Calculated properties

1. monoclinic HfO2, Hf monovacancy, charge state -1, total spin 1/2, approximate point group C1: r2SCAN on HSE06 geometries (remark: the state is in doubt) total hafnium spin population 0.00 electrons, total oxygen spin population 1.00 electrons